Y3AgZn2 (space group No. 123)
functional: AM05
cell volume per atom: 22.2 Å^3/atom

ordered Cd0.25Hg0.75Te (space group No. 160), P = 2 GPa
functional: GAM
lowest optical phonon frequency at Γ (imaginary shown as negative): 17.39 cm^-1

RbTlBa2Cl6 (space group R3)
functional: r²SCAN
theoretical band-gap energy: 5.08 eV

MgLaAg2Zn2 (space group No. 164)
functional: PET-MAD-S 1.6 (machine-learned potential)
E_f: -0.29 eV atom⁻¹

CuPN2 (space group No. 122)
functional: r²SCAN
lowest optical phonon frequency at Γ (imaginary shown as negative): 121.0 cm^-1
κL along the c axis at 300 K: 18.68 W/mK

ordered Zr0.5Ti0.5Zn2 (space group No. 47)
functional: r2SCAN+D3(BJ)
DOS near EF (about ±0.2 eV): 0.761 states/eV per atom

ordered CdS0.4Se0.6 (space group No. 166)
functional: LDA
E_f: -0.50 eV atom⁻¹

ordered MoS1.75Se0.25 (space group No. 8)
functional: GFN1-xTB (tight binding)
remark: doubtful: it relaxed to a cell whose proportions differ from the given one's by over 8%
harmonic mean of the directional hole effective masses: 1.214 m_0